Simulation summary

Crystal & Symmetry & System & Theory & Remark & Result \\
\hline
GaAl$_{2}$As$_{3}$ & I$\bar{4}$m2 & - & DFT-PBEsol & - & frequency of the lowest Γ-point optical mode (negative values denote imaginary frequencies) 78.06 cm⁻¹ \\
C40 CrSi2 & P6222 & - & SevenNet-0 (machine-learned potential) & - & frequency of the lowest Γ-point optical mode (negative values denote imaginary frequencies) 119.0 cm⁻¹ \\
Ga4As3P & P-43m & on the lattice of In4As3P & DFT-PBEsol & doubtful & frequency of the lowest Γ-point optical mode (negative values denote imaginary frequencies) 84.25 cm⁻¹ \\
Na$_{2}$SnO$_{3}$ & Cmcm & - & MACE-MPA-0 (machine-learned potential) & - & frequency of the lowest Γ-point optical mode (negative values denote imaginary frequencies) 96.15 cm⁻¹ \\
CuPt-ordered InP$_{0.5}$As$_{0.5}$ & - & - & GFN1-xTB (tight binding) & - & frequency of the lowest Γ-point optical mode (negative values denote imaginary frequencies) 28.82 cm⁻¹ \\
ordered RbCl$_{0.8}$I$_{0.2}$ & P4/mmm & under 0.5 GPa & DFT-PBE & - & frequency of the lowest Γ-point optical mode (negative values denote imaginary frequencies) -35.90 cm⁻¹ \\
ScAlO$_{3}$ & R3c & - & RPBE & - & frequency of the lowest Γ-point optical mode (negative values denote imaginary frequencies) 220.4 cm⁻¹ \\
NiCu$_{2}$Li & P4/mmm & - & DFT (r2SCAN) & - & frequency of the lowest Γ-point optical mode (negative values denote imaginary frequencies) 169.5 cm⁻¹ \\
B1 PbS & - & -0.75% (001) biaxial strain & DFT-PBE & doubtful & frequency of the lowest Γ-point optical mode (negative values denote imaginary frequencies) 45.43 cm⁻¹ \\
SnBeSe2 & R-3m & - & MACE-MPA-0 (machine-learned potential) & - & frequency of the lowest Γ-point optical mode (negative values denote imaginary frequencies) -99.61 cm⁻¹ \\
Ni$_{4}$MnCu$_{3}$ & I4/mmm & - & MACE-MPA-0 (machine-learned potential) & - & frequency of the lowest Γ-point optical mode (negative values denote imaginary frequencies) 103.4 cm⁻¹ \\
VTiSi$_{2}$ & Cmmm & - & PET-MAD-S 1.6 (machine-learned potential) & - & frequency of the lowest Γ-point optical mode (negative values denote imaginary frequencies) 106.4 cm⁻¹ \\
Hf$_{3}$Si$_{3}$N$_{8}$ & R3 & - & DFT-PBE & - & frequency of the lowest Γ-point optical mode (negative values denote imaginary frequencies) 78.19 cm⁻¹; mean clamped-ion dielectric constant 6.531; orientationally averaged refractive index in the long-wavelength limit 2.556; extraordinary minus ordinary refractive index -0.083 \\
alpha-cristobalite SiO2 & P41212 & -1% uniaxial strain along [001] & SevenNet-l3i5 (machine-learned potential) & - & frequency of the lowest Γ-point optical mode (negative values denote imaginary frequencies) 35.94 cm⁻¹ \\
cubic perovskite KNbO$_{3}$ & - & - & PET-OMAD-S (machine-learned potential) & - & frequency of the lowest Γ-point optical mode (negative values denote imaginary frequencies) -168.7 cm⁻¹ \\
wurtzite CuCl & P63mc & -1.6% uniaxial strain along [1-100] & PET-OMAD-S+D3(BJ) (machine-learned potential) & - & frequency of the lowest Γ-point optical mode (negative values denote imaginary frequencies) 27.14 cm⁻¹ \\